Simulation summary

We ran HSE06 on a V_O + NH complex near the a-SiO2/a-InGaZnO4 interface (in the amorphous InGaZnO4, 0.7 Å away from interface 2) (remark: one site in one model; shallow levels aren't counted) and found that its stable charge with the Fermi level at the VBM of amorphous InGaZnO4 is 2 e and its stable charge with the Fermi level at the CBM of amorphous InGaZnO4 is 0.00 e.
We ran HISS on an O vacancy with 2 N in place of 2 O beside it near the interface of amorphous Al2O3 on amorphous InGaZnO4 (in the amorphous Al2O3, 5.1 Å away from interface 1) (remark: one site in one model; shallow levels aren't counted; the defect moves or rebonds away from this site; includes a wider rearrangement of the stack; a more oxidized form may be more stable) and found that its stable charge with the Fermi level at the VBM of amorphous InGaZnO4 is 6 e.